Calculated properties

bare Co(0001) slab, Co atom (bonded to 2 C, and to 4 Co of the surface) of intact adsorbed CoCp2, surface coverage 1.19 nm⁻² by PBEsol ΔSCF on r2SCAN+rVV10 geometries (remark: not checked against measurements; partly dissociated, with a bond stretched by over 18%; at best metastable, as a reacted form is lower; about the mean of a spin-split line; less sure for a transition metal in a compound) => core-level Co 2p3/2 binding-energy shift (relative to Co bonded to 7 C in gaseous CoCp(CO)2, after adding the adsorbate-free surface's work function) -3.62 eV